Calculated properties

HSE predicts that tetragonal AlV2O4 [I41/amd] has a HSE06 mean altermagnetic band splitting of 0.227 eV.